Simulation summary

V_Se with an added H in the near-interface region of amorphous Al2O3 on a WSe2 monolayer, 1L-WSe2 side of interface 1, defect-interface separation 1.6 Å
functional: TASK
remark: one site in one model; one charge is only metastable; includes a wider rearrangement of the stack; the same calculation in HSE06 missed its lab check
thermodynamic charge transition level ε(-1/-2) relative to the valence band maximum of monolayer WSe2: 2.17 eV